ScAg2In (Fm-3m), r2SCAN structure / DFT (PBEsol) / ρ₀ × λ, isotropic constant electron mean free path: 14.9 ×10⁻¹⁶ Ω m²